First-principles data

crystal, space group, system, functional, average outward relaxation of the first-neighbor shell around the defect [Å], greatest distance moved by any host atom [Å]
TiCo intermetallic, Pnma, "neutral Co-site vacancy, 32-atom cell", DFT-r2SCAN, 0.011, 0.124